DFT results

When RbAuH (Cmmm) is calculated with r2SCAN+rVV10, the bulk/shear modulus ratio is 2.59, the longitudinal sound velocity is 2.10 km s⁻¹, the transverse speed of sound is 1.06 km s⁻¹, the average sound velocity is 1.19 km s⁻¹, the TD is 123 K and the minimum lattice thermal conductivity is 0.29 W/(m·K).

When xilingolite (Pb3Bi2S6) is calculated with r2SCAN+rVV10, the bulk/shear modulus ratio is 2.22, the longitudinal sound velocity is 3.39 km s⁻¹, the transverse speed of sound is 1.80 km s⁻¹, the average sound velocity is 2.01 km s⁻¹, the TD is 201 K and the minimum lattice thermal conductivity is 0.44 W/(m·K).

We ran r2SCAN+rVV10 on BaAgSb (P63/mmc) and found that its bulk/shear modulus ratio is 1.52, its longitudinal sound velocity is 3.64 km s⁻¹, its transverse speed of sound is 2.15 km s⁻¹, its average sound velocity is 2.38 km s⁻¹, its TD is 226 K and its minimum lattice thermal conductivity is 0.45 W/(m·K).

When AgIn4GaSe8 (P-42m) is calculated with r2SCAN+rVV10, the bulk/shear modulus ratio is 2.18, the longitudinal sound velocity is 3.17 km s⁻¹, the transverse speed of sound is 1.69 km s⁻¹, the average sound velocity is 1.89 km s⁻¹, the TD is 186 K and the minimum lattice thermal conductivity is 0.40 W/(m·K).

When Y3Zn2Al (P4/mmm) is calculated with r2SCAN (remark: metallic, and in good metals electrons carry most of the heat), the bulk/shear modulus ratio is 1.66, the longitudinal sound velocity is 4.82 km s⁻¹, the transverse speed of sound is 2.79 km s⁻¹, the average sound velocity is 3.10 km s⁻¹, the TD is 324 K and the minimum lattice thermal conductivity is 0.72 W/(m·K).

We ran r2SCAN+rVV10 on K2MgSn2S6 (C2/m) and found that its bulk/shear modulus ratio is 1.69, its longitudinal sound velocity is 4.77 km s⁻¹, its transverse speed of sound is 2.74 km s⁻¹, its average sound velocity is 3.05 km s⁻¹, its TD is 312 K and its minimum lattice thermal conductivity is 0.67 W/(m·K).

We ran r2SCAN on YZrAu6 (Pmm2) (remark: metallic, and in good metals electrons carry most of the heat) and found that its bulk/shear modulus ratio is 3.35, its longitudinal sound velocity is 3.55 km s⁻¹, its transverse speed of sound is 1.64 km s⁻¹, its average sound velocity is 1.85 km s⁻¹, its TD is 206 K and its minimum lattice thermal conductivity is 0.53 W/(m·K).

We ran r2SCAN on Ni5Zn2Ga (I4/mmm) (remark: metallic, and in good metals electrons carry most of the heat) and found that its bulk/shear modulus ratio is 2.76, its longitudinal sound velocity is 5.52 km s⁻¹, its transverse speed of sound is 2.73 km s⁻¹, its average sound velocity is 3.06 km s⁻¹, its TD is 406 K and its minimum lattice thermal conductivity is 1.2 W/(m·K).

When Zr6FeAs2 (P-62m) is calculated with r2SCAN (remark: metallic, and in good metals electrons carry most of the heat), the bulk/shear modulus ratio is 1.99, the longitudinal sound velocity is 5.34 km s⁻¹, the transverse speed of sound is 2.93 km s⁻¹, the average sound velocity is 3.26 km s⁻¹, the TD is 360 K and the minimum lattice thermal conductivity is 0.86 W/(m·K).

When NiCu4Au (C2/m) is calculated with r2SCAN (remark: metallic, and in good metals electrons carry most of the heat), the bulk/shear modulus ratio is 3.38, the longitudinal sound velocity is 4.55 km s⁻¹, the transverse speed of sound is 2.10 km s⁻¹, the average sound velocity is 2.36 km s⁻¹, the TD is 305 K and the minimum lattice thermal conductivity is 0.91 W/(m·K).

When Mg3Al2Se6 (R3) is calculated with r2SCAN+rVV10, the bulk/shear modulus ratio is 2.19, the longitudinal sound velocity is 4.16 km s⁻¹, the transverse speed of sound is 2.22 km s⁻¹, the average sound velocity is 2.48 km s⁻¹, the TD is 249 K and the minimum lattice thermal conductivity is 0.54 W/(m·K).

We ran r2SCAN+U on Ba2CuMgMn2F14 (P-1) and found that its bulk/shear modulus ratio is 2.16, its longitudinal sound velocity is 4.44 km s⁻¹, its transverse speed of sound is 2.37 km s⁻¹, its average sound velocity is 2.65 km s⁻¹, its TD is 334 K and its minimum lattice thermal conductivity is 0.92 W/(m·K).

We ran r2SCAN on Hf4Rh7Si6 (Im-3m) (remark: metallic, and in good metals electrons carry most of the heat) and found that its bulk/shear modulus ratio is 1.97, its longitudinal sound velocity is 5.78 km s⁻¹, its transverse speed of sound is 3.18 km s⁻¹, its average sound velocity is 3.54 km s⁻¹, its TD is 427 K and its minimum lattice thermal conductivity is 1.1 W/(m·K).

We ran r2SCAN on Pt6Cu2B (Fm-3m) (remark: metallic, and in good metals electrons carry most of the heat) and found that its bulk/shear modulus ratio is 5.36, its longitudinal sound velocity is 4.07 km s⁻¹, its transverse speed of sound is 1.57 km s⁻¹, its average sound velocity is 1.78 km s⁻¹, its TD is 220 K and its minimum lattice thermal conductivity is 0.69 W/(m·K).

We ran r2SCAN on Sc4SnO (C2/c) (remark: metallic, and in good metals electrons carry most of the heat) and found that its bulk/shear modulus ratio is 1.92, its longitudinal sound velocity is 5.52 km s⁻¹, its transverse speed of sound is 3.06 km s⁻¹, its average sound velocity is 3.41 km s⁻¹, its TD is 378 K and its minimum lattice thermal conductivity is 0.90 W/(m·K).

When YAgO3 (Pbcm) is calculated with r2SCAN, the bulk/shear modulus ratio is 2.58, the longitudinal sound velocity is 5.45 km s⁻¹, the transverse speed of sound is 2.75 km s⁻¹, the average sound velocity is 3.09 km s⁻¹, the TD is 389 K and the minimum lattice thermal conductivity is 1.1 W/(m·K).

When Sr16V8O31 (P1) is calculated with r2SCAN+U, the bulk/shear modulus ratio is 1.73, the longitudinal sound velocity is 6.55 km s⁻¹, the transverse speed of sound is 3.74 km s⁻¹, the average sound velocity is 4.16 km s⁻¹, the TD is 518 K and the minimum lattice thermal conductivity is 1.4 W/(m·K).

When Ti(TeO3)2 (P21/c) is calculated with r2SCAN, the bulk/shear modulus ratio is 1.58, the longitudinal sound velocity is 3.99 km s⁻¹, the transverse speed of sound is 2.34 km s⁻¹, the average sound velocity is 2.60 km s⁻¹, the TD is 311 K and the minimum lattice thermal conductivity is 0.78 W/(m·K).

When BaAgAs (P-6m2) is calculated with r2SCAN+rVV10, the bulk/shear modulus ratio is 1.69, the longitudinal sound velocity is 3.85 km s⁻¹, the transverse speed of sound is 2.21 km s⁻¹, the average sound velocity is 2.46 km s⁻¹, the TD is 243 K and the minimum lattice thermal conductivity is 0.51 W/(m·K).

When LiCu2Sn (P63/mmc) is calculated with r2SCAN (remark: metallic, and in good metals electrons carry most of the heat), the bulk/shear modulus ratio is 1.70, the longitudinal sound velocity is 4.68 km s⁻¹, the transverse speed of sound is 2.69 km s⁻¹, the average sound velocity is 2.98 km s⁻¹, the TD is 360 K and the minimum lattice thermal conductivity is 0.92 W/(m·K).

We ran r2SCAN on La8Si5Sb (I-4) (remark: metallic, and in good metals electrons carry most of the heat) and found that its bulk/shear modulus ratio is 1.80, its longitudinal sound velocity is 4.09 km s⁻¹, its transverse speed of sound is 2.31 km s⁻¹, its average sound velocity is 2.57 km s⁻¹, its TD is 247 K and its minimum lattice thermal conductivity is 0.51 W/(m·K).

When ZrMnCu4 (F-43m) is calculated with r2SCAN (remark: metallic, and in good metals electrons carry most of the heat), the bulk/shear modulus ratio is 2.10, the longitudinal sound velocity is 5.32 km s⁻¹, the transverse speed of sound is 2.87 km s⁻¹, the average sound velocity is 3.21 km s⁻¹, the TD is 397 K and the minimum lattice thermal conductivity is 1.1 W/(m·K).

When DyNi4Au (F-43m) is calculated with r2SCAN (remark: metallic, and in good metals electrons carry most of the heat), the bulk/shear modulus ratio is 2.25, the longitudinal sound velocity is 4.66 km s⁻¹, the transverse speed of sound is 2.46 km s⁻¹, the average sound velocity is 2.75 km s⁻¹, the TD is 342 K and the minimum lattice thermal conductivity is 0.93 W/(m·K).

We ran r2SCAN on BaLa2ScO5 (Immm) (remark: metallic, and in good metals electrons carry most of the heat) and found that its bulk/shear modulus ratio is 2.07, its longitudinal sound velocity is 5.73 km s⁻¹, its transverse speed of sound is 3.10 km s⁻¹, its average sound velocity is 3.46 km s⁻¹, its TD is 408 K and its minimum lattice thermal conductivity is 1.0 W/(m·K).